Computed values

Calculations on the reaction RhCp(CO)2* → Rh(cyclo[CCHCHCHCH])(CO)2* + H* on Rh(211) precovered with 7.9 NH per nm² (1.78 nm² cell) with harmonic transition-state theory on RPBE//rev-vdW-DF2 (remark: the barrier may be too low, as DFT didn't follow the whole path; DFT didn't follow the whole path; the saddle is mainly another motion than the bond's breaking; may be too fast, as any rise to the separated fragments isn't counted) yield a common logarithm of the reaction probability per surface collision from the gas phase at 300 °C, layer blocking not included of -11.0. Calculations on Ni_In substitutional defect at a 30° Shockley partial with P core in indium phosphide [F-43m, #216] (Burgers vector 1/6⟨112⟩, line along ⟨110⟩, glide plane (111), core structure: glide set, with its core atoms paired along the line, one defect per 16.7 Å of line) with dielectric-dependent r2SCAN hybrid on r2SCAN geometries (remark: the same calculation in r2SCAN missed its lab check in Si; includes the potential of a charged line, which depends on the cell) yield a defect–dislocation interaction energy at defect charge q = -1, with attraction counted as positive of 0.47 eV. With r2SCAN+rVV10, we obtain for the band of the rock of CH3 bonded to Ga (the lower in wavenumber of 2 such; 3 modes per cell) at the reacting site after the step GaMe3 → GaMe2* + Me* on uncovered (0001) face of ruthenium (lateral cell size 1.0 nm²) (remark: not checked against measurements; the product may have lower forms) an infrared intensity I<sub>⊥</sub> (per cell, field perpendicular to the surface plane) of 0.4 km/mol. With r2SCAN, we obtain for H interstitial in the interfacial region of amorphous Al<sub>2</sub>O<sub>3</sub> on the (-201) surface of β-Ga<sub>2</sub>O<sub>3</sub> (0.2 Å into the β-Ga2O3 from interface 1, bonded to 1 O at charge +1, bonded to 3 Al at charge -1) (remark: one site in one model; a metastable level in HSE06; the same calculation in HSE06 missed its lab check) an ε(0/-1) − E<sub>VBM</sub>(β-Ga<sub>2</sub>O<sub>3</sub>) of 1.99 eV.